DFT results

CaAg2CuF8 [I-4] by DFT (r2SCAN) => mean atomic volume 13 Å³/atom
Cu2S2Se2TiZn [Ama2, No. 40] by DFT (r2SCAN) => electronic DOS in a window of about ±0.4 eV centered on the Fermi energy 0.374 states/eV per atom, degree of spin polarisation around E$_F$ 41.50 %, highest spin moment of any atom 0.363 μ_B, configurational energy (Fmm2 ordering taken as zero) 74.02 meV per atom
Sr$_2$Ca$_2$Sb$_2$S [I4/mmm] by rSCAN => effective mass of electrons 0.28 m0
BaSiH$_6$ [Fm-3m] by DFT-PBEsol (remark: doubtful) => m$_h$* (harmonic average over directions) 0.667 m0
Zr$_3$Bi$_2$P [Cmcm] by DFT-PBEsol => Debye temperature derived from elastic moduli 316.5 K
Cs$_2$Sc$_2$Bi$_2$S [I4/mmm] by hybrid DFT (HSE06) => electronic DOS in a window of about ±0.2 eV centered on the Fermi energy 0.193 states/eV per atom
Ti7Co [Pm-3] by DFT (r2SCAN) => mean atomic volume 16 Å³/atom
Li$_8$ZrSnO$_8$ [Amm2] by hybrid DFT (HSE06) => formation enthalpy -2.2 eV per atom
C$_{16}$H$_{24}$I$_4$CuN$_2$ [C2] by rVV10 => polycrystalline shear modulus in the Voigt-Reuss-Hill approximation 4.34 GPa, Hill Young's modulus E$_H$ 11.45 GPa, highest spin moment of any atom 0.320 μ_B, ν$_H$ 0.320
Ca$_2$Ti$_2$SnO$_8$ [C2/m], +1.5% uniaxial strain parallel to [001] by DD-RSH-CAM => calculated band gap 6.4 eV
hexagonal tungsten carbide [P-6m2] by DFT (r2SCAN) => formation enthalpy -0.2 eV per atom; vs observed: formation enthalpy -38.1 kJ/mol (hexagonal, 298 K, error above 10%)
La$_2$MoO$_6$ [I-42m] by HSE06+BSE (remark: doubtful) => binding energy of the lowest zero-momentum exciton 1.385 eV
ordered Ca$_{0.8}$Sr$_{0.2}$Te [R-3m] by hybrid DFT (HSE06) => calculated lowest direct band-gap energy E$_{dir}$ 3.373 eV
Mo$_2$Co$_3$Si [P6$_3$/mmc], in the Mn$_2$Co$_3$Si lattice by DFT (r2SCAN) => elastic stiffness c44 121.3 GPa, ν$_H$ 0.258, longitudinal wave speed c$_L$ in a polycrystal 7.039 km s⁻¹, polycrystalline shear wave velocity 4.020 km s⁻¹, Debye temperature derived from elastic moduli 578.3 K
Hf$_5$Mo$_4$ [P-3m1] by DFT-PBEsol => B$_0$ 154 GPa
C2H9N4O4As [Cc], at 1 GPa by HSE06+D3(BJ) => calculated lowest direct band-gap energy E$_{dir}$ 6.433 eV
Zr2GeAs3 [P-4m2] by SG4 => calculated band gap 0.0 eV
Pb$_3$SnSe$_3$Te [Amm2], -3% isotropic strain within the (001) plane by DFT (r2SCAN) => mean atomic volume 29 Å³/atom
Ra$_2$SrAl$_2$As$_4$ [C2/m] by N12 => mean atomic volume 28 Å³/atom
SrCuBi [P-6m2] by DFT-PBEsol => mean atomic volume 27 Å³/atom
IrPd$_5$Si$_3$ [I-4m2] by DFT-PBEsol => elastic stiffness c33 318.6 GPa, elastic stiffness c44 52.58 GPa, ν$_H$ 0.356, longitudinal wave speed c$_L$ in a polycrystal 5.297 km s⁻¹, polycrystalline shear wave velocity 2.506 km s⁻¹, Debye temperature derived from elastic moduli 340.9 K
Pt$_2$Pd$_3$Cu [P4/mmm], uniaxial strain ∥ [100]: +1.6%, transverse dimensions constant by DFT-PBEsol => electronic DOS in a window of about ±0.2 eV centered on the Fermi energy 1.540 states/eV per atom, strain-induced change in total energy 3.692 meV per atom, stress along the uniaxial loading direction (positive for tension) 4.974 GPa
RuCoNi$_2$Si$_8$ [R-3m] by vdW-DF2 => calculated band gap 0.0 eV
Cd$_2$GeSiN$_4$ [I-42m] by DFT-PBEsol => effective mass of electrons 0.14 m0